Calculated properties

r2SCAN+rVV10 on r2SCAN geometries run on Cu (Fm-3m), decohesion at a (111) layer of ruthenium atoms substituting for copper, 1 Ru per 3 primitive in-plane unit cells (planar density 6.03 × 10¹⁴ cm⁻²), electrically neutral cell, fracture plane between layers initially 2.06 Å apart (remark: not checked against measurements) finished: change in work of separation per Ru solute atom vs. the undoped crystal, without surface relaxation = 0.18 eV, critical stress σc for rigid cleavage, estimated at the r²SCAN peak-stress opening = 26.3 GPa, relative change in peak traction compared with the pure crystal, estimated at the r2SCAN peak opening = 9.2 %